Co2CuAg4Al (P4mm, tetragonal); MACE-MPA-0 (machine-learned potential); formation energy 0.13 eV per atom